DFT results

Compound	System	Functional	Remark	Result
bare NiAl(110)	O atom (bonded to 2 Al and Ni of the surface) of reacted CO2 (split into O (on Al and Ni) and CO (on Ni)), coverage 1.08 per nm²	r²SCAN ΔSCF on r²SCAN+rVV10 geometries	its lab check passed, but had no case like this; other products may be lower	E_B(O 1s) (E_F = 0, calibrated to one experimental line) 529.75 eV
gaseous AlMe(OH2)⁻	doublet, in loosely held pieces, anion of: aqua(methyl)aluminium	ωB97X-D3(BJ)	more diffuse functions might bind the anion more; the ion is at best metastable	d(Al–C) 2.043 Å; d(Al–O) 3.527 Å
CoCl2(10-14)	ligand transfer Cl* + HCOOH → HCOO* + HCl, which hands HCOO to a top Co atom (originally bonded to 5 Cl), 1.49 nm² supercell	r²SCAN+rVV10	this method missed its lab check on barriers	activation energy E_a, referenced to the adsorbed state 0.95 eV; relative energy of the transition state, with the separated reactants as zero 0.04 eV; energy barrier of the back reaction from the adsorbed products 0.05 eV; highest overall barrier between any state and a later state, with the desorption step counted 1.24 eV
gaseous As(NMe2)2	name: bis(dimethylamido)arsenic	ωB97M-V//ωB97X-D3(BJ)	-	ΔE_relax (cation, neutral geometry → cation geometry) -0.67 eV; anion energy change on optimisation from the neutral molecule's geometry -0.46 eV
baddeleyite (ZrO2)	Cu replacing Zr, charge +1, spin 1, about C1 symmetry, nucleus: O with 1 Cu at 1.84 Å and 2 Zr at 2.36 to 2.44 Å, with the most spin	r²SCAN on HSE06 geometries	a lower, rearranged state exists; in a test radical the isotropic part was over 25% off the all-electron value	¹⁷O isotropic hyperfine coupling constant -51.6 MHz; anisotropic ¹⁷O hyperfine coupling constant b (A∥ = a + 2b) -55.0 MHz
amorphous InGaZnO4	In atom (neighbours O at 2.13, 2.19, 2.20, 2.20 and 2.27 Å; H at 1.94 Å; nearest metal Zn at 3.15 Å; 1.94 Å from the defect) at an O vacancy holding two H (charge +2; as one H on metal and a hydroxyl; the missing O was bonded to 3 In and 1 Ga; nearest metals In at 2.1 Å, In at 2.2 Å, Ga at 2.3 Å, In at 2.4 Å and Ga at 3.4 Å)	HSE06 on r²SCAN geometries	such values missed their lab check, which had only other elements; a learned potential made the glass	C_Q(¹¹⁵In) -142 MHz; EFG asymmetry parameter η 0.20
reaction cyclo[C(CHC)CHCHCHCH]* → CHCHCHC(CH)CHC* on Ru(0001) precovered with 3.9 O per nm²	supercell area of 1.02 nm²	harmonic transition-state theory on RPBE//rev-vdW-DF2	the layer rearranges into a higher form than its reference, and a lower one may exist	log10 k_fwd (s⁻¹) at 200 °C 0.9; log10 k_fwd (s⁻¹) at 300 °C 3.0; log10 k_fwd (s⁻¹) at 400 °C 4.5; 300 °C reverse rate constant, log10(k/s⁻¹) 9.0
scission of Ni(CH2CHCH2)* into Ni(CH2CHCH)* and H* on the (100) face of the δ phase of Ni2Si terminated by Ni (axes b < a < c)	-	harmonic transition-state theory on rev-vdW-DF2	this method missed its lab check on barriers	log10 k_fwd (s⁻¹) at 200 °C 5.9; log10 k_fwd (s⁻¹) at 300 °C 7.1; log10 k_fwd (s⁻¹) at 400 °C 8.0; log10 of the backward rate constant in site⁻¹ s⁻¹ at 300 °C and unit coverages 10.6
interstitial H at the asymmetric 52.2° grain boundary (3 -4 0)/(2 -11 10) (Σ75) in fcc Cu	site ranked 78 of 151 from the most stable by a learned potential, 1.04 solute atoms per nm²	LAK + Landauer transport	the same calculation in r2SCAN missed its lab check on pure metals' clean boundaries	additional specific resistance due to the solute 0.029 fΩ m²; RA 0.231 fΩ m²; mean electron reflectivity 21.2 %; Landauer G/A 0.9185 ×10¹⁵ S/m²
indium gallium oxide (amorphous, 1 In per 2 Ga)	Ga atom (bonded to 4 O; 3.77 Å from the defect) at interstitial H (charge +1; as a hydroxyl; nearest metals Ga at 2.5 Å, Ga at 2.5 Å, Ga at 2.7 Å, Ga at 3.3 Å and Ga at 3.5 Å)	LAK on r²SCAN geometries	such values missed their lab check; a learned potential made the glass	nuclear quadrupole coupling constant C_Q of ⁷¹Ga -12.0 MHz
wurtzite Zn0.67Mg0.33O with 8.33% of the anions replaced by Se	zero stress, one Zn32Mg16O44Se4 special quasirandom structure (SQS)	DFT-LDA	not checked against measurements	electromechanical coupling coefficient k_t² 10.7 %
amorphous SiO2 (4.1 OH/nm²)	etch step (*O)2SiF2 + HF(g) + HF(g) → (*O)SiF3 + *OH + HF(g) (HF breaking the Si-O back bond, with a second HF as the proton's relay; once the site has reacted with 1 HF), initial Si site coordination: 2 F at 1.57/1.58 Å + 2 O at 1.59/1.61 Å, A_cell = 1.45 nm²	RPBE//r²SCAN+rVV10	not checked against measurements; one patch of a glass that a learned potential made; one site of one small amorphous model; the surface is metastable, as it has a lower form	E_coads of both molecules before reaction (negative if bound) -0.68 eV; reaction energy from the separated reactants to the separated products -0.48 eV; reaction energy from the separated reactants to the adsorbed products, before desorption -0.73 eV; E_des(product) 0.25 eV
near-interface Si dangling bond backed by three Si, Si2N2O on Si(001)	1.0 Å into the Si from interface 2, total charge 0, reaction: Si• + HF → Si-F + H	HISS	one path at one site in one model; the released atom ends up bonded, not free; an end point may not be fully relaxed; not checked against measurements	initial-state energy relative to the isolated neutral dangling bond and gas-phase HF 0.48 eV; final-state energy on the reaction path, measured from the unreacted neutral dangling bond and isolated HF -0.08 eV; ΔE of reaction, isolated reactants to isolated products 0.48 eV
bare Si(001)-2×1 surface	reaction P (adatom) + Si (top layer) → P (top layer) + Si (adatom) (an adatom's exchange into the top layer), 2.36 nm² supercell	HSE06-D3(BJ)//r²SCAN+rVV10	not checked against measurements; a bare dimer is flat rather than buckled in some state	E_rxn to the product, at the best site located -0.34 eV
V_Ta in a-Ta50N32O18	mean across local environments, one per site	RPBE on r²SCAN geometries	not checked against measurements; a learned potential made the glass; sites were chosen for an easy hop of the host's atom	vacancy migration energy by exchange with an adjacent Ta atom 1.45 eV
m-HfO2	Re replacing Hf, N↑ − N↓ equivalent to 0 μB at q = +3 and 1 μB at q = +2	HISS	such values missed their lab check	vertical PL energy, conduction band electron captured by the defect at q = +3 4.13 eV; vertical defect-to-conduction-band transition energy, initial charge +2 6.10 eV
electron-induced dipolar dissociation of gaseous MoOCl into Cl⁻ and MoO⁺	-	ωB97M-V//ωB97X-D3(BJ)	not checked against measurements; a ground state's spin is unsure	thermochemical threshold at 0 K 8.69 eV
bare Mo(110)	reaction MoCl5 → MoCl4* + Cl* at a full inhibitor layer of imidazole (bound by imidazole → C3H3N2* + ½ H2; 5.9 per nm²), 1.54 nm² cell	rev-vdW-DF2//r²SCAN+rVV10	not checked against measurements	transition-state level, with the zero of energy at the separated reactants -1.51 eV; energy change of reaction from isolated reactants to adsorbed products -2.77 eV
slab model of the orthorhombic Pca21 Hf0.5Zr0.5O2 (111) surface (free-standing, 6 cation layers)	1×2 slab, polar along c, layer-by-layer Hf/Zr ordering, each 91 Å² cell carrying 2 added OH⁻ on its positive face and as many H⁺ on its negative face	one-shot HSE06 on r²SCAN+rVV10 orbitals and geometries	not checked against measurements; sensitive to the arrangement of H	shift in bulk-based ionization potential from the bare-slab value (averaged over both surfaces) -0.60 eV
polar orthorhombic (Pca21) HfO2 with Ca on 9.38% of the cation sites and compensating vacancies on 4.69% of the O sites	stress-free, one quasi-random Hf29Ca3O61 cell, single domain, axis 1 the long one and 3 along the polarization as counted from fluorite	HSE06 hybrid DFT	not checked against measurements; the polar phase is strongly distorted; a more distorted form of the stress-free polar phase is lower	elastic constant C44 60 GPa; elastic constant C55 55 GPa; elastic constant C66 79 GPa
H atom transfer from adsorbed CHNH to the Si-terminated Mo3Si(110) surface, leaving HCN*	-	harmonic transition-state theory on optB88-vdW//rev-vdW-DF2	the same calculation in rev-vdW-DF2 missed its lab check on barriers	log10 k_fwd (s⁻¹) at 200 °C 0.3; log10 k_fwd (s⁻¹) at 300 °C 2.6; log10 k_fwd (s⁻¹) at 400 °C 4.3; log10 of the backward rate constant in site⁻¹ s⁻¹ at 300 °C and unit coverages 5.2
clean W(110)	O atom (bonded to 3 W of the surface) of reacted acetic acid (split into C2H4O (on W) and O (on W)), coverage = 0.88/nm2	RPBE ΔSCF on r²SCAN+rVV10 geometries	not checked against measurements; other products may be lower	ΔBE(O 1s) vs. O bonded to C in AcOH(g) (adsorbate-free surface work function Φ added) -2.86 eV
vacant O site in amorphous In–Ga–Zn oxide (In:Ga:Zn = 5:1:6)	162-atom model no. 1	HSE06 (relaxed in HSE06) + transition-state theory with r²SCAN prefactors	a learned potential made the glass; not checked against measurements; the highest saddle's energy is only estimated	activation energy for defect diffusion (charge +2, 100–400 °C) 1.20 eV; log10 of the diffusion pre-exponential factor D_0 in cm²/s, charge state +2, 100 to 400 °C -1.3
aqueous-phase Ge–Si bond scission in the SiGe cluster model Ge(SiH3)(OH)2-SiH3 by HO2⁻ without O–O cleavage in the anion	3 additional explicit water molecules, 1 M etchant, associative mechanism	ωB97M-V/SMD//B3LYP-D4	this method missed its lab check	electronic energy of the pre-reaction complex with respect to the separated reactants -53.9 kJ mol⁻¹; ΔE_elec of the intermediate (adduct) vs. separated reactants -57.9 kJ mol⁻¹; electronic energy of TS2 (Ge-Si bond cleavage and H transfer) relative to the separated reactants 46.4 kJ mol⁻¹; E_elec(PC) rel. to isolated reactants -62.8 kJ mol⁻¹